Computed values

N3Nb4 (No. 139), fluorine at an interstitial site, another low site, F next to 6 Nb and 12 N, 2.07 Å from the nearest ideal Nb site
functional: r2SCAN
d_min(F-Nb): 2.42 angstrom
d_min(F-N): 3.05 angstrom